With GGA-PBE, we obtain for rhombohedral Ta2TiV3 [R-3m, #166] a magnetic moment of 0.00 Bohr magnetons per atom.
Calculations on tetragonal MnNaSb [P4/nmm, #129] with HSE yield a calculated direct gap Eg^dir of 1.71 eV and a D_calc of 4.32 g/cm3. Experimentally, it has a density of 4.39 g/cm³ (Cu2Sb type, measured density).
With r²SCAN, we obtain for orthorhombic copper selenate [Cmcm, #63] a D_calc of 4.74 g/cm3, an energy relative to competing phases of 17 meV atom⁻¹ and a crystal binding energy relative to isolated atoms of 3.64 eV/atom.
With HSE06+D3, we obtain for rhombohedral Cl3N3S3 [R3m, #160] a magnetic moment of 0.00 Bohr magnetons per atom.
Calculations on tetragonal MgMn2Sb2 [P42/nmc, #137] with r2SCAN+rVV10 yield a volume of 26.5 Å³/atom.
With r²SCAN, we obtain for hexagonal Au4In3Sn2 [P63/mmc, #194] a magnetic moment of 0.00 Bohr magnetons per atom.
With r²SCAN, we obtain for tetragonal HNV2 [I41/amd, #141] a rigidity modulus of 159 GPa and a Young modulus of 396 GPa.
Calculations on CsCuS [Pnma] with GGA-PBE yield a magnetic moment of 0.00 Bohr magnetons per atom.